Pb2MoWO8 (space group I-4), on the lattice of Ba2MoWO8; TPSS (remark: doubtful); directionally averaged hole effective mass (harmonic mean): 1.898 m_0
wurtzite cadmium selenide; GAM; directionally averaged hole effective mass (harmonic mean): 0.197 m_0; vs lab value: hole mass = 0.6 m_e
C$_{2}$H$_{12}$Ga$_{2}$N$_{2}$ (space group P2$_{1}$/c, No. 14), at 1 gigapascals; r2SCAN+D4 (remark: doubtful); directionally averaged hole effective mass (harmonic mean): 2.604 m_0
KAlSnPbO6 (space group R3); r2SCAN (remark: doubtful); directionally averaged hole effective mass (harmonic mean): 3.580 m_0
Sr$_{4}$As$_{2}$ClBr (space group Imma, No. 74); OFR2; directionally averaged hole effective mass (harmonic mean): 0.395 m_0
Mg$_{2}$SnZnO$_{4}$ (space group P2/m, No. 10), at 8 gigapascals; BLYP+D3; directionally averaged hole effective mass (harmonic mean): 1.133 m_0
Rb$_{4}$KH$_{5}$ (space group R$\bar{3}$m, No. 166); r2SCAN (remark: doubtful); directionally averaged hole effective mass (harmonic mean): 1.021 m_0
Fr$_{4}$K$_{2}$ICl$_{5}$ (space group P$\bar{3}$m1, No. 164); PBEsol; directionally averaged hole effective mass (harmonic mean): 1.685 m_0
Ag$_{2}$CdSiSe$_{3}$Te (space group Cm, No. 8), at 1.5 gigapascals; r2SCAN-L; directionally averaged hole effective mass (harmonic mean): 0.890 m_0
TiSOCl6 (space group P-1), -3% biaxial strain in the (001) plane, other dimensions held; rev-vdW-DF2; directionally averaged hole effective mass (harmonic mean): 2.340 m_0; strain-induced change in total energy: 4.983 meV/atom; half-trace of the in-plane stress tensor (compression negative): -0.941 GPa
MgGeP2 (space group I-42d), +2% biaxial strain in the (001) plane; PBEsol+D3; directionally averaged hole effective mass (harmonic mean): 0.267 m_0; strain-induced change in total energy: 3.299 meV/atom; half-trace of the in-plane stress tensor (compression negative): 1.212 GPa
2H-WTe2 (space group P63/mmc), at 4 GPa; LDA; directionally averaged hole effective mass (harmonic mean): 1.225 m_0; optical transition energy (median): 3.306 eV
Sc$_{2}$Ti$_{2}$O$_{7}$ (space group Fd$\bar{3}$m, No. 227); N12 (remark: doubtful); directionally averaged hole effective mass (harmonic mean): 1.114 m_0
C2H8ClN (space group C2/m); r2SCAN+D3(BJ); directionally averaged hole effective mass (harmonic mean): 2.067 m_0
PbRuO$_{3}$ (space group P2$_{1}$/m, No. 11), at 4 gigapascals; LDA (remark: doubtful); directionally averaged hole effective mass (harmonic mean): 1.573 m_0
BaAl$_{4}$S$_{7}$ (space group C2/c, No. 15); r2SCAN (remark: doubtful); directionally averaged hole effective mass (harmonic mean): 1.065 m_0